With VASP (PBEsol, Makov-Payne), we obtain for three-coordinate F adjacent to Y in the HfO₂ layer of a HfO₂ (5 nm)/SiO₂ (1 nm) gate stack with an interface dipole of +0.2 V an E_b of 0.518 eV, a common logarithm of the drift in threshold voltage in mV of 0.496, a log10 of the gate leakage current density in A/cm² of -4.89 and a log₁₀ RTN (µV) of 2.56.
Calculations on CH₄ bound to the Ca atom in the −2% strained MgO(001) surface with CCSD(T) embedded in MP2 and periodic PBE-D3 yield an E_b of 0.178 eV.
Calculations on C2H4 on Ca in MgO(001) at −2% strain with CCSD(T) embedded in MP2 and periodic PBE-D3 yield an E_b of 0.340 eV.
With VASP (PBE-D3), we obtain for N₂ bound to the Cd atom in the −1% strained MgO(001) surface an E_b of 0.0627 eV.